formula & space group & case & functional & remark & isotropic ²⁹Si hyperfine coupling a [MHz] & axial ²⁹Si hyperfine coupling b (A∥ = a + 2b) [MHz] \\
\hline
β-Si3N4 & P63/m & Si on N's site, charge +2, spin 1/2, on the N site with 3 Si at a mean 1.73 Å, about C1 symmetry, nucleus: Si with 3 N at 1.69 to 1.72 Å and 1 Si at 2.21 Å, 2.21 Å from the atom with the most spin & DFT-HSE06 & the isotropic part lacks core polarization & -20.4 & -4.25 \\
alpha-quartz SiO2 & - & platinum in an interstitial position, charge -1, spin 1/2, about C1 symmetry, nucleus: Si with 4 O at 1.66 to 1.86 Å and 1 Pt at 2.20 Å, 2.2 Å from the atom with the most spin & r²SCAN on HSE06 geometries & this charge is never the stable one; the isotropic part lacks core polarization & -77.1 & -5.72 \\
diamond cubic Si & - & molybdenum in an interstitial position, charge +1, spin 1/2, about C3v symmetry, nucleus: Si with 4 Si at 2.35 to 2.36 Å, 4.52 Å from the atom with the most spin, mean of 3 alike & PBEsol on HSE06 geometries & sensitive to the k-mesh; the isotropic part lacks core polarization & -5.90 & -0.45 \\
4H-SiC & - & iron in an interstitial position, 4H polytype, charge -1, spin 1/2, about C1 symmetry, nucleus: Si with 4 C at 1.88 to 2.03 Å and 1 Fe at 2.19 Å, 2.19 Å from the atom with the most spin & r²SCAN on HSE06 geometries & the isotropic part lacks core polarization & 7.80 & -4.25 \\
sinoite (Si2N2O) & - & oxygen-on-nitrogen antisite defect, charge -2, spin 1/2, about C1 symmetry, nucleus: Si with 2 O at 1.71 to 1.75 Å and 2 N at 1.75 to 1.81 Å, 2.83 Å from the atom with the most spin & r²SCAN on HSE06 geometries & this charge is never the stable one; the isotropic part lacks core polarization & -338 & -20.3 \\